* monoclinic Pt₃Ti₂ (C2/m): MACE-MPA-0 (machine-learned potential) VRH shear modulus G 76.02 GPa, polycrystalline Young's modulus (Hill) 203.1 GPa, Poisson's ratio (Voigt–Reuss–Hill average) 0.336, longitudinal wave velocity of the polycrystalline aggregate 4.607 km s⁻¹, S-wave velocity of the polycrystalline material 2.292 km s⁻¹, Debye temperature (elastic) 306.3 K
* orthorhombic ordered ZnS₀.₄Se₀.₆ (Imm2), +2.4% uniaxial strain along [010]: PBEsol static dielectric constant 10
* orthorhombic GaSeS (Pmna): PBEsol (remark: doubtful: it relaxed to a cell whose proportions differ from the given one's by over 8%) hole effective mass (harmonic mean over directions) 0.632 m_e, VRH shear modulus G 16.25 GPa, polycrystalline Young's modulus (Hill) 42.15 GPa, Poisson's ratio (Voigt–Reuss–Hill average) 0.297, longitudinal wave velocity of the polycrystalline aggregate 3.610 km s⁻¹
* HgS (P42/mnm): r²SCAN (remark: doubtful) ΔHf -0.2 eV per atom; vs measured: HgS (phase not stated): formation enthalpy = -58.2 kJ/mol (298 K)